When monoclinic TaWVP3 (Cm, #8) is calculated with DFT-PBEsol, the E_f is -0.8 eV per atom. When rhombohedral Ru4Pb3Si (R3, #146) is calculated with SCAN, the E_f is 0.3 eV per atom. We ran DFT-PBEsol on Rh3Al4 (I4/mmm) and found that its E_f is -0.9 eV per atom. When monoclinic Be2Cd2SeTe3 (C2, #5) is calculated with DFT-PBEsol, the E_f is -0.4 eV per atom. We ran rSCAN on Pb2BiPS6 (C2/m) (remark: doubtful: it includes the strain energy of another functional's geometry) and found that its E_f is -0.2 eV per atom. When trigonal Sn3N4 (P31c, #159) is calculated with PET-OMat-S (machine-learned potential), the E_f is 0.3 eV per atom. We ran DFT-PBE on monoclinic IrNi2Cu2Al5 (Cm, #8) and found that its E_f is -0.5 eV per atom. We ran revPBE on cubic ordered Si0.5Sn0.5 (Fm-3m, #225) and found that its E_f is 0.4 eV per atom.